DFT results

ScRuIrGa (space group Pmmm) | r2SCAN meta-GGA | Sc 3d PDOS at EF (states/eV/Sc atom): 0.21 | Ru 4d PDOS at EF (states/eV/Ru atom): 0.52 | Ir 5d PDOS at EF (states/eV/Ir atom): 0.39 | Ga 4s PDOS at EF (states/eV/Ga atom): 0.020 | Ga 4p PDOS at EF (states/eV/Ga atom): 0.18
Sc6Ni5Ir (space group Cmmm) | r2SCAN meta-GGA | Sc 3d PDOS at EF (states/eV/Sc atom): 0.48 | Ni 3d PDOS at EF (states/eV/Ni atom): 0.50 | Ir 5d PDOS at EF (states/eV/Ir atom): 0.34
Y2AgAu4Ga3 (space group P-4m2) | r2SCAN meta-GGA | Y 4d PDOS at EF (states/eV/Y atom): 0.88 | Ag 4d PDOS at EF (states/eV/Ag atom): 0.074 | Au 5d PDOS at EF (states/eV/Au atom): 0.11 | Ga 4s PDOS at EF (states/eV/Ga atom): 0.051 | Ga 4p PDOS at EF (states/eV/Ga atom): 0.56
Sr2Ir2InSi (space group P4mm) | r2SCAN meta-GGA | Sr 4d PDOS at EF (states/eV/Sr atom): 0.58 | Ir 5d PDOS at EF (states/eV/Ir atom): 0.28 | In 5s PDOS at EF (states/eV/In atom): 0.022 | In 5p PDOS at EF (states/eV/In atom): 0.39 | Si 3p PDOS at EF (states/eV/Si atom): 0.28
Mn2Fe3Al3 (space group Immm) | r2SCAN meta-GGA | Mn 3d PDOS at EF (states/eV/Mn atom): 0.55 | Fe 3d PDOS at EF (states/eV/Fe atom): 0.57 | Al 3p PDOS at EF (states/eV/Al atom): 0.19
ScPdZnGa (space group F-43m) | r2SCAN meta-GGA | Sc 3d PDOS at EF (states/eV/Sc atom): 0.74 | Pd 4d PDOS at EF (states/eV/Pd atom): 0.17 | Zn 3d PDOS at EF (states/eV/Zn atom): 0.013 | Ga 4s PDOS at EF (states/eV/Ga atom): 0.025 | Ga 4p PDOS at EF (states/eV/Ga atom): 0.30
La2Pd4Ga3Sb (space group P-4m2) | r2SCAN meta-GGA | Sb 5p PDOS at EF (states/eV/Sb atom): 0.29
NdZnIn (space group P6_3/mmc) | r2SCAN meta-GGA | Nd 5d PDOS at EF (states/eV/Nd atom): 1.01 | Zn 3d PDOS at EF (states/eV/Zn atom): 0.013 | In 5s PDOS at EF (states/eV/In atom): 0.005 | In 5p PDOS at EF (states/eV/In atom): 0.28